{"compound": "amorphous SiO2 with 4.1 OH groups/nm²", "system": "Ga atom (in a molecule with no bond to the surface; bonded to 3 C) of intact adsorbed GaEt3, surface coverage 0.69 nm⁻²", "method": "r2SCAN ΔSCF on r2SCAN+rVV10 geometries", "remark": "not checked against measurements; one small patch, and a learned potential made the glass; the surface is metastable, as it has a lower form", "core-level Ga 2p3/2 binding-energy shift (relative to Ga bonded to 3 C in gaseous GaEt3) [eV]": -1.44, "initial-state part of the Ga 2p3/2 shift (relative to Ga bonded to 3 C in gaseous GaEt3) [eV]": -0.72, "final-state (screening) part of the Ga 2p3/2 shift (relative to Ga bonded to 3 C in gaseous GaEt3) [eV]": -0.72}
{"compound": "amorphous InGaZnO4 with 6.9 OH groups/nm²", "system": "surface Ga atom (bonded to 4 O, and to N of the adsorbate; 0.7 Å below the adsorbate-free surface's top heavy atom) beside intact adsorbed HfCp(NMe2)3, surface coverage 0.86 nm⁻²", "method": "r2SCAN ΔSCF on r2SCAN+rVV10 geometries", "remark": "its lab check passed, but had no case like this; one small patch, and a learned potential made the glass; the surface is metastable, as it has a lower form", "ΔBE(Ga 2p3/2) vs. the substrate peak [eV]": 0.05, "ΔBE_initial(Ga 2p3/2) vs. substrate peak [eV]": -0.16, "final-state contribution to the Ga 2p3/2 core-level shift relative to the substrate peak [eV]": 0.21}
{"compound": "clean C54 TiSi2(001) surface", "system": "Ga atom (bonded to 3 C, and to Si and Ti of the surface) of intact adsorbed GaMe3, surface coverage 0.64 nm⁻²", "method": "PBEsol ΔSCF on r2SCAN+rVV10 geometries", "remark": "not checked against measurements; the thin slab distorts; the surface is metastable, as it has a lower form; at best metastable, as a reacted form is lower", "core-level Ga 2p3/2 binding-energy shift (relative to Ga bonded to 3 C in gaseous GaMe3, after adding the adsorbate-free surface's work function) [eV]": -3.00}
{"compound": "GaN(0001) with 3/4 ML of F (1 ML = one per top-layer Ga atom)", "system": "surface Ga atom (bonded to 3 N and F; 1.8 Å below the surface's top heavy atom; one of 6 alike)", "method": "PBEsol ΔSCF on r2SCAN+rVV10 geometries", "remark": "its lab check passed, but had no case like this; the slab has an unscreened polarization field; the slab's own field lowers the top's lines by roughly 0.2 eV against the substrate's", "ΔBE(Ga 2p3/2) vs. the substrate peak [eV]": 0.38}
{"compound": "clean NiSi(010) surface (indexed in Pnma with b as the shortest axis)", "system": "Ga atom (bonded to 3 C, and to 2 Ni of the surface) of intact adsorbed GaEt3, surface coverage 0.89 nm⁻²", "method": "r2SCAN ΔSCF on r2SCAN+rVV10 geometries", "remark": "not checked against measurements; the thin slab distorts; the surface is metastable, as it has a lower form; partly dissociated, with a bond stretched by over 18%; at best metastable, as a reacted form is lower", "core-level Ga 2p3/2 binding-energy shift (relative to Ga bonded to 3 C in gaseous GaEt3, after adding the adsorbate-free surface's work function) [eV]": -1.86, "initial-state part of the Ga 2p3/2 shift (relative to Ga bonded to 3 C in gaseous GaEt3, after adding the adsorbate-free surface's work function) [eV]": 0.72, "final-state (screening) part of the Ga 2p3/2 shift (relative to Ga bonded to 3 C in gaseous GaEt3, after adding the adsorbate-free surface's work function) [eV]": -2.58}
{"compound": "clean NiAl(110)", "system": "Ga atom (in C4H10Ga; bonded to 2 C, and to 2 Ni and Al of the surface) of reacted GaEt3 (split into C4H10Ga (on Al and Ni) and C2H5 (on Al and Ni)), surface coverage 1.08 nm⁻²", "method": "PBEsol ΔSCF on r2SCAN+rVV10 geometries", "remark": "not checked against measurements; other products may be lower", "core-level Ga 2p3/2 binding-energy shift (relative to Ga bonded to 3 C in gaseous GaEt3, after adding the adsorbate-free surface's work function) [eV]": -1.82}
{"compound": "AlN(0001) with 75% NH2 and 25% NH3 on the top-layer Al sites", "system": "Ga atom (bonded to 3 C, and to N of the surface) of intact adsorbed GaMe3, surface coverage 1.00 nm⁻²", "method": "PBEsol ΔSCF on r2SCAN+rVV10 geometries", "remark": "not checked against measurements; the slab has an unscreened polarization field", "Ga 2p3/2 XPS chemical shift vs. Ga bonded to 3 C in gas-phase TMGa [eV]": -2.75}
{"compound": "clean GaAs(110)", "system": "surface Ga atom (bonded to 3 As, and to Cl of the adsorbate; 0.3 Å below the adsorbate-free surface's top heavy atom) beside the adsorbed product of the step HfCl4 → HfCl3* + Cl*, surface coverage 0.74 nm⁻²", "method": "r2SCAN ΔSCF on r2SCAN+rVV10 geometries", "remark": "its lab check passed, but had no case like this; the product may have lower forms", "ΔBE(Ga 2p3/2) vs. the substrate peak [eV]": 0.14, "ΔBE_initial(Ga 2p3/2) vs. substrate peak [eV]": -0.22, "final-state contribution to the Ga 2p3/2 core-level shift relative to the substrate peak [eV]": 0.36}
{"compound": "bare Mo(110) surface", "system": "Ga atom (in CH3Ga; bonded to C, and to 4 Mo of the surface) of reacted GaMe3 (split into CH3Ga (on Mo) and 2 × CH3 (on Mo)), surface coverage 0.89 nm⁻²", "method": "PBEsol ΔSCF on r2SCAN+rVV10 geometries", "remark": "not checked against measurements; other products may be lower", "core-level Ga 2p3/2 binding-energy shift (relative to Ga bonded to 3 C in gaseous GaMe3, after adding the adsorbate-free surface's work function) [eV]": -2.48}
{"compound": "fluorinated β-Ga2O3(010), with 2.9 terminal F and 8.7 bridging F per nm²", "system": "surface Ga atom (bonded to 5 O and F; 2.9 Å below the surface's top heavy atom; one of 4 alike)", "method": "PBEsol ΔSCF on r2SCAN+rVV10 geometries", "remark": "its lab check passed, but had no case like this; the surface is metastable, as it has a lower form", "ΔBE(Ga 2p3/2) vs. the substrate peak [eV]": 0.06}
{"compound": "Si0.5Ge0.5(100)-(2×1):H with one H per dimer atom", "system": "Ga atom (in C2H6Ga; bonded to 2 C, and to Ge of the surface) of reacted GaMe3 (split into C2H6Ga (on Ge) and CH3 (on Si)), surface coverage 0.82 nm⁻²", "method": "r2SCAN ΔSCF on r2SCAN+rVV10 geometries", "remark": "not checked against measurements; one random arrangement of the alloy; other products may be lower", "Ga 2p3/2 XPS chemical shift vs. Ga bonded to 3 C in gas-phase TMGa [eV]": -1.13, "initial-state part of the Ga 2p3/2 shift (relative to Ga bonded to 3 C in gaseous GaMe3) [eV]": 0.99, "final-state (screening) part of the Ga 2p3/2 shift (relative to Ga bonded to 3 C in gaseous GaMe3) [eV]": -2.12}
{"compound": "hydroxylated α-Al2O3(0001) surface with 15.3 bridging OH groups per nm²", "system": "Ga atom (bonded to 3 F, and to O of the surface) of intact adsorbed GaF3, surface coverage 0.73 nm⁻²", "method": "HSE06 ΔSCF on r2SCAN+rVV10 geometries", "remark": "not checked against measurements", "ΔBE(Ga 2p3/2) vs. gas-phase GaF3 (reference Ga bonded to 3 F) [eV]": -4.03}
{"compound": "TiN(111) slab capped by a complete O plane in place of the next N plane, with one O–H bond per three capping O atoms", "system": "Ga atom (bonded to 3 C, and to O of the surface) of intact adsorbed GaEt3, surface coverage 1.08 nm⁻²", "method": "RPBE ΔSCF on r2SCAN+rVV10 geometries", "remark": "not checked against measurements; an idealized termination; the hole is probably overscreened in this small cell", "core-level Ga 2p3/2 binding-energy shift (relative to Ga bonded to 3 C in gaseous GaEt3, after adding the adsorbate-free surface's work function) [eV]": -2.71}
{"compound": "H-terminated Si(100)-(2×1) (one H per dimer atom)", "system": "Ga atom (in C2H6Ga; bonded to 2 C, and to Si of the surface) of the adsorbed product of the step Si-H* + GaMe3 → Si-GaMe2* + CH4, surface coverage 0.85 nm⁻²", "method": "HSE06 ΔSCF on r2SCAN+rVV10 geometries", "remark": "not checked against measurements; the product may have lower forms", "Ga 2p3/2 XPS chemical shift vs. Ga bonded to 3 C in gas-phase TMGa [eV]": -1.31}